Calculated properties

a 2-atom Re cluster on bare rutile TiO2(110), lowest form found, unreacted with the surface; HSE06+D3(BJ)//r²SCAN+rVV10 (remark: the same calculation in r2SCAN+rVV10 missed its lab check; depends on the slab's thickness); cluster binding energy per atom with respect to atoms in vacuum (> 0 if bound): 3.80 eV
a 4-atom Zn cluster on bare β-Si3N4(0001), lowest form found, unreacted with the surface; HSE06+D3(BJ)//r²SCAN+rVV10 (remark: the same calculation in r2SCAN+rVV10 missed its lab check; the surface is metastable, as it has a lower form); cluster binding energy per atom with respect to atoms in vacuum (> 0 if bound): 1.93 eV; energy cost of dividing into two surface-bound clusters with 2 and 2 atoms: 0.70 eV